Calculated properties

## aqueous conversion of [CrCl2(H2O)3] (square pyramidal, quintet) to [CrCl2(H2O)2] (square planar, quintet), balanced by liquid water
r2SCAN-D4/SMD//B3LYP-D4 with no outer waters results
remark: not checked against measurements
Gibbs energy change under standard-state conditions at 25 °C: 2.5 kJ mol⁻¹

## CH₂CHCH₂ adsorbed on the Co/Si termination of CoSi₂(110)
optB88-vdW//rev-vdW-DF2 results
remark: the same calculation in rev-vdW-DF2 missed its lab check
formation energy (reference species: CH₄(g), H₂(g)): 2.17 eV

## α-cristobalite SiO2(101) with 4.9 single silanols per nm², Cl atom (in Cl2H2MoO2; bonded to Mo) of the adsorbed product of the step O-MoCl3(OH)* + H2O → O-MoCl2(OH)2* + HCl (earlier: MoCl5 binds at O-H and loses Cl as HCl, then H2O replaces the grafted group's Cl with OH, releasing HCl), coverage 0.61 per nm²
PBEsol ΔSCF on r2SCAN+rVV10 geometries results
remark: not checked against measurements; the product may have lower forms
Cl 2p3/2 binding energy shift relative to Cl bonded to H in gas-phase HCl: -2.21 eV

## the gas-phase reaction CH2CHCHO → CH2CHCO + H
RPBE//PBE0-D3(BJ) results
heat of reaction, ΔH, at 298 K: 334.5 kJ mol⁻¹